DFT results

Crystal; Space group; Method; Result
Y2FeIrGa4; Amm2; r2SCAN; "nearest neighbours (Ga–Ga) 2.54 Å; nearest neighbours (Fe–Ga) 2.58 Å; nearest neighbours (Ir–Ga) 2.59 Å; nearest neighbours (Y–Ir) 2.93 Å; nearest neighbours (Y–Fe) 2.95 Å"
SrNiSn3; Cmmm; r2SCAN; "nearest neighbours (Ni–Sn) 2.53 Å; nearest neighbours (Sr–Sn) 3.40 Å"
Sr2Ag2Ga; C2/m; r2SCAN; "field gradient Vzz (Ga) 4.37 ×10²¹ V/m²; field gradient's asymmetry (Ga) 0.03; quadrupole coupling size (Ga) 18.1 MHz; highest NQR line (Ga) 9.03 MHz"
Y2Sc3Ru2; C2/m; r2SCAN; elastic constant (C46) 3.5 GPa
Zr2V3Si4; P2_1/c; r2SCAN; "plasma frequency 2.74 eV; rms Fermi velocity 3.03 ×10⁵ m/s; resistivity times mean free path 21.1 ×10⁻¹⁶ Ω m²; lowest plasma frequency 2.54 eV; highest plasma frequency 2.95 eV; resistivity times mean free path along best axis 19.1 ×10⁻¹⁶ Ω m²"
FeRu2(CO)6Cl6·8H2O; P-1; r2SCAN+U+rVV10; "distance to the next valence band of its spin 1.67 eV; distance to the valence top of the other spin 1.16 eV"
CaGa2; Imma; r2SCAN; states at the Fermi level 0.26 per eV per atom
MnNi2Pd9; P4/mmm; r2SCAN; "states at the Fermi level per eV per atom of its element (Mn 3d) 0.15; states at the Fermi level per eV per atom of its element (Ni 3d) 1.92; states at the Fermi level per eV per atom of its element (Pd 4d) 0.85"